| crystal | symmetry | method | remark | me* [m_0] |
|---|---|---|---|---|
| Cd2HgZnTe4 | Pm | GGA-PBEsol | - | 0.04 |
| BaMg3O4 | Cmmm | TM | - | 0.29 |
| Na2BiInTe4 | P2/m | HSE | - | 0.29 |
| NaAgLi2ZrO4 | Cm | r²SCAN+D3(BJ)-ATM | - | 0.61 |
| KLi2VO4 | I-42m | r²SCAN+rVV10 | - | 4.34 |
| Na2InGaS4 | I-4 | HSE | - | 0.30 |
| Ag2Ga2SeTe3 | C2 | GGA-PBEsol | doubtful: the gap is so narrow that the bands may be inverted | 0.04 |
| NaN3 | I4/mcm | optPBE-vdW | - | 1.02 |
| In4AlAs3Sb2 | Imm2 | HISS | - | 0.06 |
| Sc2ZnSnN4 | Pm | r²SCAN | - | 0.20 |
| CdMgSSe | Pm | r²SCAN+D3(BJ) | - | 0.21 |
| GeSi4C5 | Imm2 | HSE | doubtful | 0.29 |